Compound, Space group, Functional, Refractive index (RI), Refractive index anisotropy (Δn), experimental value
beta-NNbO, -, "r2SCAN, of the electrons alone, at long wavelengths", 3.067, 0.317, -
B2BaH2O4, No. 12, "r2SCAN, of the electrons alone, at long wavelengths", 1.646, 0.163, -
CuEr3S7Si, No. 173, "r2SCAN, of the electrons alone, at long wavelengths", 2.626, 0.054, -
β-O5PV, -, "r2SCAN, of the electrons alone, at long wavelengths", 2.037, 0.355, -
Bi2S4Sn, No. 166, "r2SCAN, of the electrons alone, at long wavelengths", 3.612, 1.088, -
poyarkovite (ClHg3O), -, "r2SCAN, of the electrons alone, at long wavelengths", 2.554, 0.162, -
Br2ClK, No. 11, "r2SCAN, of the electrons alone, at long wavelengths", 2.023, 1.345, -
Sm2LuV3O12, I41/a, "r2SCAN, of the electrons alone, at long wavelengths", 2.156, 0.095, -
TiGe2O6, C2, "r2SCAN, of the electrons alone, at long wavelengths", 1.757, 0.075, -
AlO8TlV2, No. 12, "r2SCAN, of the electrons alone, at long wavelengths", 2.068, 0.064, -
ScV3O9, R32, "r2SCAN, of the electrons alone, at long wavelengths", 1.882, 0.081, -
wollastonite (CaO3Si), No. 2, "r2SCAN, of the electrons alone, at long wavelengths", 1.645, 0.015, "refractive index = 1.632 (wollastonite, at 589 nm, single listed value), size of the birefringence = 0.014 (wollastonite, triclinic, at 589 nm, natural mineral)"
F3Sc, No. 221, "r2SCAN, of the electrons alone, at long wavelengths", 1.456, 0.000, "refractive index = 1.401 (at 589 nm, only one index listed)"
monoclinic O3RbTa, -, "r2SCAN, of the electrons alone, at long wavelengths", 1.862, 0.153, -
Ag2P2Th, No. 164, "r2SCAN, of the electrons alone, at long wavelengths", 3.820, 0.152, -
Ca3In2N4, No. 58, "r2SCAN, of the electrons alone, at long wavelengths", 2.582, 0.031, -
AsCs10F27Zr5, No. 8, "r2SCAN, of the electrons alone, at long wavelengths", 1.642, 0.253, -
monoclinic NaSbS2, C2/c, "r2SCAN, of the electrons alone, at long wavelengths", 2.620, 0.583, -
CsF4In, No. 123, "r2SCAN, of the electrons alone, at long wavelengths", 1.472, 0.005, -
Rb2Sr2W3O12, R-3m, "r2SCAN, of the electrons alone, at long wavelengths", 2.001, 0.237, -
(H3O)LiSeO4, P1, "r2SCAN, of the electrons alone, at long wavelengths", 1.533, 0.039, -
C2CaN2S2, No. 14, "r2SCAN, of the electrons alone, at long wavelengths", 1.770, 0.486, -
BiCs2O6Re, No. 156, "r2SCAN, of the electrons alone, at long wavelengths", 1.614, 0.079, -
Ga3O12Sc5, No. 230, "r2SCAN, of the electrons alone, at long wavelengths", 2.070, 0.000, -